Relaxed structures from a DFT study of a free-standing 1.43 nm thick (001) film of Ru2Al3 (I4/mmm); 10 atomic layers, both faces Al-terminated and cut 1.26 Å above the next Ru layer

They can include metastable forms, forms that only their symmetry keeps from distorting, and reference structures, such as a clean host or a free molecule. Many lattices were held, and may come from another functional.

A film (6 Al and 4 Ru atoms), relaxed in PBEsol:
10
Lattice="3.076 0 0 0 3.076 0 0 0 27.7" pbc="T T F"
Al 1.538 1.538 7.59
Ru 0 0 8.772
Al 1.538 1.538 10.315
Ru 0 0 11.797
Al 1.538 1.538 13.063
Al 0 0 14.637
Ru 1.538 1.538 15.903
Al 0 0 17.385
Ru 1.538 1.538 18.928
Al 0 0 20.11

A film (6 Al and 4 Ru atoms), relaxed in r2SCAN:
10
Lattice="3.076 0 0 0 3.076 0 0 0 27.7" pbc="T T F"
Al 1.538 1.538 7.598
Ru 0 0 8.759
Al 1.538 1.538 10.315
Ru 0 0 11.801
Al 1.538 1.538 13.065
Al 0 0 14.635
Ru 1.538 1.538 15.899
Al 0 0 17.385
Ru 1.538 1.538 18.941
Al 0 0 20.102
